When NaBaP in P-62m, hexagonal is calculated with r2SCAN+rVV10 and r2SCAN, the elastic constant (C11) is 62.9 GPa, the elastic constant (C12) is 20.9 GPa, the elastic constant (C13) is 22.8 GPa, the elastic constant (C33) is 78.7 GPa and the elastic constant (C44) is 29.3 GPa.

When dialuminum tritelluride (Al$_{2}$Te$_{3}$) in Cc, monoclinic is calculated with r2SCAN+rVV10 and r2SCAN, the elastic constant (C46) is -6.9 GPa.

We ran r2SCAN+U and HSE06 on Ca$_{3}$Fe$_{2}$TiO$_{8}$ in P2$_{1}$, monoclinic and found that its elastic constant (C44) is 75.8 GPa, its elastic constant (C55) is 77.4 GPa, its elastic constant (C66) is 61.7 GPa, its elastic constant (C15) is 0.1 GPa, its elastic constant (C25) is -2.6 GPa and its elastic constant (C35) is -0.4 GPa.

When ordered Cd$_{0.5}$Zn$_{0.5}$O in Pmn2$_{1}$, orthorhombic is calculated with r2SCAN meta-GGA, the elastic constant (C11) is 166 GPa, the elastic constant (C12) is 85.2 GPa, the elastic constant (C13) is 106 GPa, the elastic constant (C22) is 194 GPa, the elastic constant (C23) is 127 GPa and the elastic constant (C33) is 130 GPa.

We ran r2SCAN meta-GGA on ScTaCo$_{2}$Sb$_{2}$ in Pmn2$_{1}$, orthorhombic and found that its elastic constant (C44) is 79.6 GPa, its elastic constant (C55) is 78.8 GPa and its elastic constant (C66) is 103 GPa.

We ran r2SCAN meta-GGA on Ga$_{4}$SnO$_{7}$ in Pmn2$_{1}$, orthorhombic and found that its elastic constant (C44) is 14.2 GPa, its elastic constant (C55) is 20.4 GPa and its elastic constant (C66) is 33.2 GPa.

We ran r2SCAN meta-GGA on 8H-carborundum and found that its elastic constant (C11) is 522 GPa, its elastic constant (C12) is 111 GPa, its elastic constant (C13) is 52.3 GPa, its elastic constant (C33) is 576 GPa and its elastic constant (C44) is 176 GPa.

When tin niobate (SnNb$_{2}$O$_{6}$) in R3m, rhombohedral is calculated with r2SCAN meta-GGA, the elastic constant (C11) is 173 GPa, the elastic constant (C12) is 75.0 GPa, the elastic constant (C13) is -1.4 GPa, the elastic constant (C33) is 125 GPa, the elastic constant (C44) is 31.7 GPa and the elastic constant (C14) is -0.3 GPa.

When MgBeSi2P4 in I-4 is calculated with r2SCAN meta-GGA, the elastic constant (C11) is 137 GPa, the elastic constant (C12) is 59.2 GPa, the elastic constant (C13) is 66.1 GPa, the elastic constant (C33) is 137 GPa, the elastic constant (C44) is 66.7 GPa and the elastic constant (C66) is 61.7 GPa.

We ran r2SCAN meta-GGA on HfTi$_{2}$Pt$_{4}$Sb$_{4}$ in I-42m, tetragonal and found that its elastic constant (C11) is 185 GPa, its elastic constant (C12) is 107 GPa, its elastic constant (C13) is 106 GPa, its elastic constant (C33) is 176 GPa, its elastic constant (C44) is 58.4 GPa and its elastic constant (C66) is 68.2 GPa.

We ran r2SCAN+rVV10 and r2SCAN on BaSrMgBi$_{2}$ in Cmc2$_{1}$, orthorhombic and found that its elastic constant (C11) is 72.1 GPa, its elastic constant (C12) is 26.4 GPa, its elastic constant (C13) is 20.9 GPa, its elastic constant (C22) is 56.6 GPa, its elastic constant (C23) is 18.9 GPa and its elastic constant (C33) is 33.6 GPa.

We ran r2SCAN+rVV10 and r2SCAN on wurtzite cadmium(II) telluride and found that its elastic constant (C11) is 60.6 GPa, its elastic constant (C12) is 35.9 GPa, its elastic constant (C13) is 29.3 GPa, its elastic constant (C33) is 71.9 GPa and its elastic constant (C44) is 11.0 GPa.

When ZrV$_{2}$O$_{6}$ in Cm, monoclinic is calculated with r2SCAN+U and HSE06, the elastic constant (C11) is 306 GPa, the elastic constant (C12) is 97.2 GPa, the elastic constant (C13) is 131 GPa, the elastic constant (C22) is 305 GPa, the elastic constant (C23) is 108 GPa and the elastic constant (C33) is 250 GPa.

When liberite (lithium beryllium silicate) is calculated with r2SCAN meta-GGA, the elastic constant (C44) is 94.7 GPa, the elastic constant (C55) is 90.6 GPa, the elastic constant (C66) is 63.7 GPa, the elastic constant (C15) is -0.9 GPa, the elastic constant (C25) is -0.7 GPa and the elastic constant (C35) is 1.2 GPa.

We ran r2SCAN meta-GGA on Cs$_{2}$LiPO$_{4}$ in Cmc2$_{1}$, orthorhombic and found that its elastic constant (C44) is 5.4 GPa, its elastic constant (C55) is 16.7 GPa and its elastic constant (C66) is 14.9 GPa.

When BeCN$_{2}$ in Cm, monoclinic is calculated with r2SCAN+rVV10 and r2SCAN, the elastic constant (C44) is 205 GPa, the elastic constant (C55) is 67.4 GPa, the elastic constant (C66) is 26.2 GPa, the elastic constant (C15) is -14.0 GPa, the elastic constant (C25) is -45.1 GPa and the elastic constant (C35) is -183 GPa.

We ran r2SCAN meta-GGA on ditantalum pentoxide (Ta$_{2}$O$_{5}$) in Cm, monoclinic and found that its elastic constant (C11) is 298 GPa, its elastic constant (C12) is 106 GPa, its elastic constant (C13) is 82.2 GPa, its elastic constant (C22) is 256 GPa, its elastic constant (C23) is 66.4 GPa and its elastic constant (C33) is 291 GPa.

When HfZrSeS5 in Pm is calculated with r2SCAN+rVV10 and r2SCAN, the elastic constant (C11) is 111 GPa, the elastic constant (C12) is 24.7 GPa, the elastic constant (C13) is 13.3 GPa, the elastic constant (C22) is 157 GPa, the elastic constant (C23) is 16.1 GPa and the elastic constant (C33) is 49.3 GPa.

We ran r2SCAN meta-GGA on Bi$_{2}$Cu$_{2}$O$_{2}$TeS in P4mm, tetragonal and found that its elastic constant (C11) is 151 GPa, its elastic constant (C12) is 55.0 GPa, its elastic constant (C13) is 55.9 GPa, its elastic constant (C33) is 101 GPa, its elastic constant (C44) is 23.4 GPa and its elastic constant (C66) is 41.9 GPa.

We ran r2SCAN meta-GGA on CaSbF$_{5}$ in Cc, monoclinic and found that its elastic constant (C11) is 39.4 GPa, its elastic constant (C12) is -7.6 GPa, its elastic constant (C13) is 7.8 GPa, its elastic constant (C22) is 66.9 GPa, its elastic constant (C23) is 25.0 GPa and its elastic constant (C33) is 53.5 GPa.

When aluminium orthophosphate (AlPO$_{4}$) in P2$_{1}$, monoclinic is calculated with r2SCAN meta-GGA, the elastic constant (C46) is -1.5 GPa.

When Zn$_{2}$GaSbO$_{6}$ in R3, rhombohedral is calculated with r2SCAN meta-GGA, the elastic constant (C15) is 10.4 GPa.

When Mg3TeSe2 in Cc is calculated with r2SCAN+rVV10 and r2SCAN, the elastic constant (C11) is 72.6 GPa, the elastic constant (C12) is 35.7 GPa, the elastic constant (C13) is 30.7 GPa, the elastic constant (C22) is 72.4 GPa, the elastic constant (C23) is 31.0 GPa and the elastic constant (C33) is 77.1 GPa.

We ran PBEsol+U on CuV$_{5}$O$_{12}$ in C2, monoclinic and found that its elastic constant (C44) is 24.2 GPa, its elastic constant (C55) is 29.8 GPa, its elastic constant (C66) is 40.4 GPa, its elastic constant (C15) is -3.7 GPa, its elastic constant (C25) is -4.8 GPa and its elastic constant (C35) is -3.2 GPa.